First-principles data

1. TaWS3Te [P3m1]: HSE06+D3(BJ) min. optical phonon freq. at Γ (imag. as negative) 30.72 cm⁻¹
2. RhSn2 [Fm-3m], +2% biaxial strain in the (001) plane, other dimensions held: PET-MAD-S 1.6 (machine-learned potential) min. optical phonon freq. at Γ (imag. as negative) 129.9 cm⁻¹
3. Sc6Sn2O [P-3m1]: MACE-MPA-0 (machine-learned potential) min. optical phonon freq. at Γ (imag. as negative) 106.0 cm⁻¹
4. CaTiCu2Ge [I-4m2]: HSE06 min. optical phonon freq. at Γ (imag. as negative) 115.2 cm⁻¹
5. SrSnN [P4/nmm]: PET-OMAD-S (machine-learned potential) min. optical phonon freq. at Γ (imag. as negative) 78.06 cm⁻¹
6. B19 TiNi: HISS min. optical phonon freq. at Γ (imag. as negative) 97.53 cm⁻¹
7. CsIF6 [R-3]: PBEsol (remark: doubtful: two programs disagree under PBEsol) min. optical phonon freq. at Γ (imag. as negative) 31.78 cm⁻¹
8. TiSn3Se8 [P2/m]: r2SCAN+D3(BJ) min. optical phonon freq. at Γ (imag. as negative) -87.82 cm⁻¹
9. Au2ZnGeTe4 [I-42m]: MACE-MPA-0 (machine-learned potential) min. optical phonon freq. at Γ (imag. as negative) 24.95 cm⁻¹
10. RbKZnSn [P2_1/m], +2.4% isotropic strain within the (001) plane: CHGNet 0.3.0+D3(BJ) (machine-learned potential) (remark: doubtful: it relaxed to a cell whose proportions differ from the given one's by over 8%) min. optical phonon freq. at Γ (imag. as negative) -76.93 cm⁻¹
11. Fe2Pd3Au [P4/mmm]: PBEsol min. optical phonon freq. at Γ (imag. as negative) 66.50 cm⁻¹
12. CdHg2STe2 [C222]: Stillinger-Weber (force field) (remark: doubtful: it relaxed to a cell whose proportions differ from the given one's by over 8%) min. optical phonon freq. at Γ (imag. as negative) 30.27 cm⁻¹
13. Sr2NH [P-3m1]: PBEsol min. optical phonon freq. at Γ (imag. as negative) 112.7 cm⁻¹
14. SiAsS [P-1], +2.4% uniaxial strain along [100]: LDA (remark: doubtful: it relaxed to a cell whose proportions differ from the given one's by over 8%) min. optical phonon freq. at Γ (imag. as negative) 107.0 cm⁻¹
15. CuAlTe2 [R3m], ε_[1-100] = +1.5%, uniaxial: r2SCAN min. optical phonon freq. at Γ (imag. as negative) 42.49 cm⁻¹
16. LaCoAl5 [P4/mmm], external pressure of 4.5 GPa: MACE-MPA-0 (machine-learned potential) min. optical phonon freq. at Γ (imag. as negative) 127.7 cm⁻¹
17. SrOs2O6 [P-31m], (0001) biaxial strain, ε∥ = +1.5%, ε⊥ = 0: PBEsol min. optical phonon freq. at Γ (imag. as negative) 102.6 cm⁻¹
18. Cu3WAs2 [P-4m2], cell parameters taken from CrCu3As2: PET-OMat-S (machine-learned potential) min. optical phonon freq. at Γ (imag. as negative) 66.88 cm⁻¹
19. LaAuGa6 [P4/mmm]: PBEsol min. optical phonon freq. at Γ (imag. as negative) 45.14 cm⁻¹
20. VWO5 [Amm2], cell parameters taken from RuWO5: MACE-MPA-0 (machine-learned potential) min. optical phonon freq. at Γ (imag. as negative) -477.0 cm⁻¹
21. SrMg2Bi2 [I4/mmm], +2% isotropic strain within the (001) plane: r2SCAN min. optical phonon freq. at Γ (imag. as negative) 37.58 cm⁻¹
22. IF3 [Cmc2_1]: PET-MAD-S 1.6+D3(BJ) (machine-learned potential) (remark: doubtful: it relaxed to a cell whose proportions differ from the given one's by over 8%) min. optical phonon freq. at Γ (imag. as negative) 44.43 cm⁻¹
23. PtS2Cl2 [C2/m], ε_[010] = +0.8%, uniaxial: HSE06+D3 min. optical phonon freq. at Γ (imag. as negative) 99.60 cm⁻¹
24. Ni2In3 [P-3m1], ε_[11-20] = -1.6%, uniaxial: MACE-MPA-0 (machine-learned potential) min. optical phonon freq. at Γ (imag. as negative) 95.64 cm⁻¹